InGaZnO₄ (amorphous, low density, 4.75 g/cm³), O atom (bonded to 1 In and 2 Zn; 3.71 Å from the defect) at an O vacancy holding two H (charge 0; as two H on metals; the missing O was bonded to 2 In, 1 Ga and 1 Zn; nearest metals Zn at 2.0 Å, Ga at 2.4 Å, In at 2.5 Å, In at 2.5 Å and Ga at 3.3 Å) | LAK on r²SCAN geometries (remark: such values missed their lab check; a learned potential made the glass) | quadrupole coupling C_Q of ¹⁷O 4.43 MHz